## Y4CuZn2Ga in R-3m
r²SCAN results
principal EFG component Vzz at the Cu site: 0.63 ×10²¹ V/m²
electric field gradient asymmetry η at the copper nucleus: 0.00
magnitude of e²qQ/h at the Cu site: 3.36 MHz
position of the highest-frequency peak in the copper NQR spectrum: 1.68 MHz
principal EFG component Vzz at the Zn site: 0.28 ×10²¹ V/m²
electric field gradient asymmetry η at the zinc nucleus: 0.00

## Ba2Sn(OH)8 in P2_1/c
r²SCAN results
principal EFG component Vzz at the Ba site: -9.76 ×10²¹ V/m²
electric field gradient asymmetry η at the barium nucleus: 0.64
magnitude of e²qQ/h at the Ba site: 55.7 MHz
position of the highest-frequency peak in the barium NQR spectrum: 29.7 MHz
principal EFG component Vzz at the Sn site: -4.72 ×10²¹ V/m²
electric field gradient asymmetry η at the tin nucleus: 0.78

## Ca2Cu7Ga3 in P2/m
r²SCAN results
principal EFG component Vzz at the Ca site: 2.21 ×10²¹ V/m²
electric field gradient asymmetry η at the calcium nucleus: 0.21
magnitude of e²qQ/h at the Ca site: 2.18 MHz
position of the highest-frequency peak in the calcium NQR spectrum: 0.464 MHz

## PdAs2O6 in P-31m
r²SCAN results
principal EFG component Vzz at the As site: 2.28 ×10²¹ V/m²
electric field gradient asymmetry η at the arsenic nucleus: 0.00
magnitude of e²qQ/h at the As site: 17.1 MHz
position of the highest-frequency peak in the arsenic NQR spectrum: 8.57 MHz
principal EFG component Vzz at the O site: -13.7 ×10²¹ V/m²
electric field gradient asymmetry η at the oxygen nucleus: 0.41

## LaCoRhAs2 in P4/nmm
r²SCAN results
principal EFG component Vzz at the La site: 1.40 ×10²¹ V/m²
electric field gradient asymmetry η at the lanthanum nucleus: 0.00
magnitude of e²qQ/h at the La site: 6.95 MHz
position of the highest-frequency peak in the lanthanum NQR spectrum: 1.49 MHz
principal EFG component Vzz at the Co site: -5.63 ×10²¹ V/m²
electric field gradient asymmetry η at the cobalt nucleus: 0.00

## Hg2AsP2Cl in C2/c
r²SCAN results
principal EFG component Vzz at the As site: 13.4 ×10²¹ V/m²
electric field gradient asymmetry η at the arsenic nucleus: 0.91
magnitude of e²qQ/h at the As site: 101 MHz
position of the highest-frequency peak in the arsenic NQR spectrum: 56.8 MHz
principal EFG component Vzz at the P site: -6.63 ×10²¹ V/m²
electric field gradient asymmetry η at the phosphorus nucleus: 0.67

## Sc2Ni15Ir2 in R-3m
r²SCAN results
principal EFG component Vzz at the Sc site: -0.02 ×10²¹ V/m²

## Na3Al2(PO4)2F3 in Cmc21
r²SCAN results
principal EFG component Vzz at the Al site: 1.22 ×10²¹ V/m²
electric field gradient asymmetry η at the aluminum nucleus: 0.16
magnitude of e²qQ/h at the Al site: 4.34 MHz
position of the highest-frequency peak in the aluminum NQR spectrum: 1.29 MHz
principal EFG component Vzz at the P site: 1.07 ×10²¹ V/m²
electric field gradient asymmetry η at the phosphorus nucleus: 0.48

## Pt4Cu2In2B in I4/mmm
r²SCAN results
principal EFG component Vzz at the Cu site: -1.38 ×10²¹ V/m²
electric field gradient asymmetry η at the copper nucleus: 0.00
magnitude of e²qQ/h at the Cu site: 7.34 MHz
position of the highest-frequency peak in the copper NQR spectrum: 3.67 MHz
principal EFG component Vzz at the In site: -4.95 ×10²¹ V/m²
electric field gradient asymmetry η at the indium nucleus: 0.00

## RbAuH3 in I4/mmm
r²SCAN results
principal EFG component Vzz at the Rb site: 0.166 ×10²¹ V/m²
electric field gradient asymmetry η at the rubidium nucleus: 0.00
magnitude of e²qQ/h at the Rb site: 0.536 MHz
position of the highest-frequency peak in the rubidium NQR spectrum: 0.268 MHz

## Cs2(AsF6)Cl in R-3m
r²SCAN results
principal EFG component Vzz at the Cl site: -1.66 ×10²¹ V/m²
electric field gradient asymmetry η at the chlorine nucleus: 0.00
magnitude of e²qQ/h at the Cl site: 3.28 MHz
position of the highest-frequency peak in the chlorine NQR spectrum: 1.64 MHz

## La3AgGeS7 in P63
r²SCAN results
principal EFG component Vzz at the Ag site: 16.2 ×10²¹ V/m²
electric field gradient asymmetry η at the silver nucleus: 0.00
principal EFG component Vzz at the La site: -7.07 ×10²¹ V/m²
electric field gradient asymmetry η at the lanthanum nucleus: 0.96
magnitude of e²qQ/h at the La site: 35.2 MHz
position of the highest-frequency peak in the lanthanum NQR spectrum: 6.80 MHz

## (C2H10N2)Br2 in C2/m
r²SCAN+rVV10 results
principal EFG component Vzz at the C site: 3.72 ×10²¹ V/m²
electric field gradient asymmetry η at the carbon nucleus: 0.39
principal EFG component Vzz at the N site: 2.16 ×10²¹ V/m²
electric field gradient asymmetry η at the nitrogen nucleus: 0.31
magnitude of e²qQ/h at the N site: 1.07 MHz
position of the highest-frequency peak in the nitrogen NQR spectrum: 0.885 MHz

## CaMn4O6 in P2_1
r²SCAN+U results
principal EFG component Vzz at the Ca site: 3.60 ×10²¹ V/m²
electric field gradient asymmetry η at the calcium nucleus: 0.96
magnitude of e²qQ/h at the Ca site: 3.55 MHz
position of the highest-frequency peak in the calcium NQR spectrum: 0.685 MHz

## PuBr2Cl6 in C2/c
r²SCAN+rVV10 results
principal EFG component Vzz at the Br site: 129 ×10²¹ V/m²
electric field gradient asymmetry η at the bromine nucleus: 0.02
magnitude of e²qQ/h at the Br site: 962 MHz
position of the highest-frequency peak in the bromine NQR spectrum: 481 MHz

## GaPO3Se in P1
r²SCAN results
principal EFG component Vzz at the Se site: -43.4 ×10²¹ V/m²
electric field gradient asymmetry η at the selenium nucleus: 0.72